- Be2SnPbAs4 in I-4, tetragonal, at a pressure of 4 GPa: DFT-HSE06 unit-cell edge length a 5.536 Å, c lattice constant 11.15 Å, calculated density 6.257 g/cm³, avg. NN distance rNN 2.319 Å, minimum first-shell distance around Be 2.218 Å, longest Be–neighbour distance in the first coordination sphere 2.229 Å
- Pt2S2SeTe in P2_1/m, monoclinic: DFT-PBEsol (remark: doubtful) unit-cell edge length a 5.013 Å
- In7P4As3 in R3m, rhombohedral, ordered R3m structure with 14% unlike-atom pairs: MS0 E − E(R3m order, 29% unlike pairs) -0.454 meV/atom
- ordered SnS0.75Se0.25 in Amm2, orthorhombic, at a pressure of 6 GPa: r2SCAN+rVV10 average volume per atom 22.0 A^3/atom